pyrochlore bismuth ruthenium oxide by SCAN (remark: doubtful: so small a gap may close between the k-points) => calculated E_g 0.02 eV